Task: estimate the LDA result for ScTa5 (P-62m, #189) (remark: doubtful: it includes the strain energy of another functional's geometry).
Answer: enthalpy of formation 0.35 eV/atom

Q: What does HSE06 give for Zr6BSi2 (P-62m, #189) (remark: doubtful: it includes the strain energy of another functional's geometry)?
A: The enthalpy of formation is -0.70 eV/atom.

Task: estimate the SCAN result for CdLaYAl (F-43m, #216) (remark: doubtful: it includes the strain energy of another functional's geometry).
Answer: enthalpy of formation -0.42 eV/atom

Task: estimate the rVV10 result for Mo2SnS2Se4 (P3m1, #156).
Answer: enthalpy of formation -0.42 eV/atom